We ran HSE on Be6Mn8Si6O24SeS (space group P23) (remark: not the ground state) and found that its magnetic moment is 0.87 μB/atom.

We ran v2-sregTM on the (11-20) surface of YFeGe2 (space group R-3m) (8.0 Å film) (remark: not the ground state) and found that its magnetic moment is 0.46 μB/atom.

We ran WC on the (100) CaFeNiAs2 surface (space group No. 119) (t_film = 7.9 Å) (remark: not the ground state) and found that its magnetic moment is 0.47 μB/atom.

When the (100) Fe3Ir8 surface (space group No. 12) (t_film = 4.1 Å) is calculated with HSE, the magnetic moment is 1.22 μB/atom.

We ran GGA-PBEsol on PuOsB4 (space group No. 65) (remark: not the ground state) and found that its magnetic moment is 0.75 μB/atom.

When the (100) RbK2OsO4 surface (space group No. 119) (t_film = 15.8 Å) is calculated with r²SCAN, the magnetic moment is 0.12 μB/atom.

We ran r²SCAN on the (111) AuCu3-type UPb3 surface (space group No. 221) (t_film = 10.9 Å) (remark: not the ground state) and found that its magnetic moment is 0.72 μB/atom.

We ran r²SCAN+rVV10 on the (100) Fe7Ir surface (space group No. 139) (t_film = 6.0 Å) and found that its magnetic moment is 2.65 μB/atom.